{"compound": "HfO2", "space_group": "Pca21", "system": "N on O's site next to N on O's site, charge -1, spin 1/2, on the O site with 3 Hf at a mean 2.10 Å and the O site with 4 Hf at a mean 2.18 Å, about C1 symmetry, nucleus: O with 4 Hf at 2.12 to 2.26 Å, 2.8 Å from the atom with the most spin", "method": "PBEsol on HSE06 geometries", "remark": "this charge is never the stable one; the electron may be partly the host's own", "isotropic ¹⁷O hyperfine constant A_iso [MHz]": -6.91, "¹⁷O anisotropic HFCC A_aniso (A∥ = A_iso + 2A_aniso) [MHz]": -4.73, "¹⁷O quadrupole coupling constant [MHz]": -1.11, "spin density integrated over the atom's Voronoi cell [electrons]": 0.030}
{"compound": "monoclinic Ga2O3", "system": "complex of substitutional magnesium on the gallium site and substitutional hafnium on the gallium site, charge +1, spin 1/2, on the Ga site with 6 O at a mean 2.00 Å and the Ga site with 6 O at a mean 2.00 Å, about C1 symmetry, nucleus: O with 2 Ga at 1.81 to 1.82 Å and 1 Mg at 1.98 Å, 2.89 Å from the atom with the most spin", "method": "hybrid DFT (HSE06)", "isotropic ¹⁷O hyperfine constant A_iso [MHz]": -4.66, "¹⁷O anisotropic HFCC A_aniso (A∥ = A_iso + 2A_aniso) [MHz]": -4.85, "¹⁷O quadrupole coupling constant [MHz]": 5.66, "EFG asymmetry parameter η": 0.53, "spin density integrated over the atom's Voronoi cell [electrons]": 0.026, "site-projected net spin of s character (PAW sphere) [electrons]": 0.001}